DFT results

r2SCAN+rVV10 run on wz-AlN with a cation-site In concentration of 16.7%, stress-free, Al40In8N48 SQS supercell, one configuration, monodomain (remark: this method missed its lab check) finished: piezoelectric constant d33 = 5.1 pm/V, piezoelectric constant d31 = -2.3 pm/V, piezoelectric constant d15 = -3.4 pm/V, piezoelectric constant d33,f of a clamped film (along c) = 3.80 pm/V
HSE06 run on beryllium- and silicon-codoped wurtzite AlN, with 8.33% and 8.33% of cation sites occupied, respectively, stress-free, Al40Be4Si4N48 SQS supercell, one configuration, monodomain (remark: the same calculation in r2SCAN+rVV10 missed its lab check) finished: piezoelectric constant d33 = 5.0 pm/V, piezoelectric constant d31 = -2.0 pm/V, piezoelectric constant d15 = -2.1 pm/V, piezoelectric constant d33,f of a clamped film (along c) = 3.85 pm/V
PBEsol run on wurtzite Al0.67Sc0.33N co-doped with Ti on 4.17% of cation sites and C on 4.17% of anion sites, stress-free, Al30Sc16Ti2C2N46 SQS supercell, one configuration, monodomain (remark: the same calculation in r2SCAN+rVV10 missed its lab check) finished: piezoelectric constant d33 = 35.7 pm/V, piezoelectric constant d31 = -12.3 pm/V, piezoelectric constant d15 = -2.1 pm/V, piezoelectric constant d33,f of a clamped film (along c) = 16.79 pm/V